[r²SCAN + SOC] UPb2CaO6 [P21/c, no. 14], valence-band holes: S at carrier concentration 1e+18 cm⁻³ and T = 300 K = 587 μV/K, S at carrier concentration 1e+19 cm⁻³ and T = 300 K = 390 μV/K, S at carrier concentration 1e+20 cm⁻³ and T = 300 K = 205 μV/K, S at carrier concentration 1e+21 cm⁻³ and T = 300 K = 76 μV/K
[r²SCAN and r²SCAN+rVV10] PdSeO3 [C2/m, no. 12]: ε∞ = 5.03, ε_ion = 1.72, refractive index (RI) = 2.24, n_max − n_min = 0.483, below-bandgap Fresnel reflectance = 0.147, optical polarizability = 9.94 Å³ per formula unit
[DFT (r2SCAN)] RhF4 [Fdd2] (remark: may be too low, without LO-TO splitting): high-frequency edge of the phonon DOS = 693 cm-1
[r²SCAN+rVV10] Ga2MgTe4 [R-3m, no. 166], 300 K: κL along a = 6.3 W/m-K, κL along b = 6.3 W/m-K, κL along c = 1.5 W/m-K
[r²SCAN+U] ZrCrO4 [P2/c, no. 13], 300 K: third-order force as a percentage of the second-order force for classical thermal displacements = 13, percentage contribution of four-phonon processes to the scattering of heat-carrying phonons = 3, Wigner coherence term as a percentage of total κL = 6
[HSE06 + SOC] Ba2LaAg5Se6 [C2/m]: largest principal value of the undoped σ/τ tensor at 900 K = 6.1e-05 ×10¹⁸ per Ω m s, electrical conductivity divided by relaxation time (undoped, second-best conducting axis, 900 K) = 2.6e-05 ×10¹⁸ per Ω m s, intrinsic conductivity per relaxation time σ/τ at 900 K along the least conductive axis = 7.3e-06 ×10¹⁸ per Ω m s
[HSE06 + SOC] NbCl4 [C2/m, no. 12], valence-band holes (remark: The holes are so heavy that they may hop rather than move in bands, which the calculation assumes): S at carrier concentration 1e+18 cm⁻³ and T = 600 K = 782 μV/K, S at carrier concentration 1e+19 cm⁻³ and T = 600 K = 584 μV/K, S at carrier concentration 1e+20 cm⁻³ and T = 600 K = 384 μV/K, S at carrier concentration 1e+21 cm⁻³ and T = 600 K = 176 μV/K
[r²SCAN+rVV10] C2H3K2O5P [P21/c, no. 14]: K RMS displacement per axis at 298 K = 0.139 Å, H RMS displacement per axis at 298 K = 0.173 Å, C RMS displacement per axis at 298 K = 0.118 Å, P RMS displacement per axis at 298 K = 0.112 Å, O RMS displacement per axis at 298 K = 0.142 Å